Simulation summary

- rhombohedral CsGeBr3 (space group R3m): DD-r2SCANH with spin-orbit coupling calculated electronic band gap 2.00 eV
- As3BiTe6 (space group R-3m): r2SCAN+rVV10 density ρ 6.70 g/cm^3, energy relative to competing phases 30 meV atom⁻¹, cohesive energy Ec 2.72 eV/atom
- F6Fe2Li (space group P3): r2SCAN+U calculated minimum vertical gap between the valence and conduction bands 0.95 eV
- O7SrW2 (space group I4/mmm): r2SCAN density ρ 7.48 g/cm^3, energy relative to competing phases 151 meV atom⁻¹, cohesive energy Ec 6.27 eV/atom
- Ge3O10Ti2 (space group Pmn21): r2SCAN density ρ 5.38 g/cm^3, energy relative to competing phases 11 meV atom⁻¹, cohesive energy Ec 5.70 eV/atom
- AsCsMn4Se3 (space group Amm2): HSE06 average volume per atom 32.1 A^3/atom
- AsNaSn (space group P63mc): r2SCAN+rVV10 total magnetic moment per atom 0.00 μB/atom
- TiOF2 (space group P4/mbm): AFQMC on the volume (against r2SCAN+rVV10) relative change in cell volume on going from DFT to auxiliary-field QMC 0.8 %